[DFT (PBEsol)] SrZrPdTe3 (P21/m, No. 11): volume = 26.8 Å³/atom
[DFT (LDA)] V5Al(100) (Cmmm, No. 65), 8.6 Å film: density of states within about 0.2 eV of the Fermi level = 1.268 states/eV per atom
[LAK] SnSSe (P63mc, No. 186), atomically thin sheet, 1 layer: hole mass (harmonic mean over directions) = 0.414 m_e
[BEEF-vdW] La5Al2Sn (I4/mcm), neutral Al-on-Sn antisite, 32-atom cell, from the pure elements (remark: doubtful: it includes the strain energy of another functional's geometry): defect formation energy = 1.27 eV
[TM] LaZr2NbO8 (C2, No. 5), Va_{Zr}^0 center (8-fold site), 24-atom cell, from the pure elements (remark: doubtful: it includes the strain energy of another functional's geometry): defect formation energy = 13.81 eV
[HISS] Ti5Rh4Pt(110) (P4/mmm, No. 123), 8.2 Å film: work function = 4.34 eV
[DFT (r2SCAN)] Mg2GaBiN4 (Pmc21) (remark: doubtful): hole mass (harmonic mean over directions) = 1.805 m_e
[DFT (r2SCAN)] Nb3Ru3GeSi2 (P-62m): density of states within about 0.4 eV of the Fermi level = 0.646 states/eV per atom
[DFT (r2SCAN)] ZrNbO4F (P2221, No. 17), N_{O} center (next to 1 Nb), 1 in 16: net spin moment of the cell = 1 μB, largest spin moment on one atom = 0.651 μB
[r2SCAN+D3(BJ)] GeSeTe (P3m1, No. 156), atomically thin sheet, 2 layers: mean distance to the nearest neighbour = 2.650 Å, height between the outermost atoms = 9.864 Å, mean spacing of the layers = 6.597 Å
[DFT (r2SCAN)] Ru2Si (C2/m), (001) surface, 5.4 Å film: calculated band gap = 0.00 eV
[SCAN+rVV10] Lu2TiO5(001) (Cmcm, No. 63), 5.1 Å film (remark: doubtful: it includes the strain energy of another functional's geometry): surface energy = 1.76 J/m2
[DFT (PBEsol)] SrSn2Te3(010) (Immm, No. 71), 9.6 Å film: electron affinity = 3.50 eV
[PET-MAD-S 1.6 (machine-learned potential)] Hg2ZnTe3(100) (I-4m2, No. 119), 11.2 Å film: surface energy = 0.24 J/m2
[DFT (PBEsol)] AuAsO4(100) (I-4, No. 82), 15.1 Å film: electron affinity = 6.12 eV
[HSE03] PdNi2Al3(110) (P4/mmm, No. 123), 8.2 Å film (remark: doubtful: it includes the strain energy of another functional's geometry): surface energy = 1.55 J/m2